DFT results

HSE06 gives In2ZrF6 (space group P-3m1) (-2.4% biaxial strain in the (0001) plane) a calculated band gap of 3.76 eV.

HISS gives orthorhombic tantalum molybdenum silicide TaMoSi (space group Fmmm) a calculated band gap of 0.00 eV.

evGW@r2SCAN gives tetragonal ordered MgSe$_{0.25}$Te$_{0.75}$ (space group I$\bar{4}$2m) (under biaxial strain of +0.8% in the (001) plane) a calculated band gap of 3.96 eV.

HSE06 gives orthorhombic RhPdZnGa intermetallic (space group Cmm2) a calculated band gap of 0.00 eV.

r2SCAN-L predicts that monoclinic Hf$_{2}$GeS$_{4}$Se$_{2}$ (space group Cm) (-1% [010] uniaxial strain) has a calculated band gap of 0.49 eV.

RS-DDH+SOC gives monoclinic hafnium platinum sulfide HfPt$_{2}$S$_{6}$ (space group C2/m) a calculated band gap of 1.73 eV.

WC gives tetragonal barium lithium selenide BaLi$_{2}$Se$_{2}$ (space group I4/mmm) a calculated band gap of 1.53 eV.

SCAN0 gives monoclinic calcium gold oxide CaAuO$_{2}$ (space group C2/m) (in the unit cell of SrAuO$_{2}$) a calculated band gap of 3.50 eV.

r2SCAN gives Heusler TiCu$_{2}$Al (-1.5% [110] uniaxial strain) a calculated band gap of 0.00 eV.

HSE06 gives monoclinic InB$_{3}$Sb$_{2}$As$_{2}$ (space group Cm) a calculated band gap of 0.00 eV.

HLE17 predicts that trigonal RbGaSbH (space group P3m1) has a calculated band gap of 0.86 eV.

HSE06 predicts that orthorhombic titanium niobium germanide TiNbGe$_{4}$ (space group F222) has a calculated band gap of 0.00 eV.